[MACE-MPA-0 (machine-learned potential)] L12 FeNi3 [Pm-3m]: formation enthalpy = -0.1 eV atom⁻¹